Computed values

Gd3Se2F4 [I4/mmm] was studied in SevenNet-0 (machine-learned potential), where its volume equals 17 Å³/atom.

Cu₃Sn [P6₃/mmc] (-2.4% biaxial strain parallel to (112̄0)) was studied in r²SCAN, where its energy relative to the unstrained cell equals 8.893 meV/atom and its mean in-plane stress, positive in tension equals -4.359 GPa.

Au2AsSe [R-3m] was studied in PET-MAD-S 1.6 (machine-learned potential), where its volume equals 20 Å³/atom.

Within GAM, Hf2ZnAl [Pmmm] is found to have a density of states within about 0.2 eV of the Fermi level of 0.699 states/eV per atom, a mean Fermi velocity of 3.428 10⁵ m/s, a shear modulus (Hill average) of 63.19 GPa, a Young's modulus (Hill average) of 160.4 GPa, a Poisson's ratio (Hill average) of 0.269 and a longitudinal speed of sound in a polycrystal of 4.447 km/s.